DFT results

amorphous Ga<sub>0.6</sub>Al<sub>0.4</sub>O<sub>1.5</sub> on a 4H-SiC substrate by r²SCAN with hybrid band edges (remark: a learned potential made the glass) → valence-band edge of 4H-SiC above that of Ga<sub>0.6</sub>Al<sub>0.4</sub>O<sub>1.5</sub> 2.721 eV
NbO/Ga<sub>2</sub>AsP(110) metal-semiconductor junction by r²SCAN with HSE06 band edges (remark: this method failed its lab check) → n-type barrier height 0.97 eV, p-type barrier height 0.84 eV
monolayer WSe<sub>2</sub>/Mg(0001) interface by r²SCAN+rVV10 with HSE06 band edges (remark: this method failed a lab check: a barrier's change between two contacts, against spectra) → n-type barrier height 0.635 eV, p-type barrier height 1.114 eV
Se impurity on a mixed (Ge,Si) site at the interface between CoSi<sub>2</sub>(001) and Si<sub>0.5</sub>Ge<sub>0.5</sub>(001), 0.81 x 10^14 cm^-2 by r2SCAN (remark: the contact is strongly strained; an idealized interface; this method failed its lab check) → ΔE<sub>seg</sub> (Si<sub>0.5</sub>Ge<sub>0.5</sub> bulk → interface) -1.38 eV, ΔE<sub>seg</sub> (CoSi<sub>2</sub> bulk → interface) -0.92 eV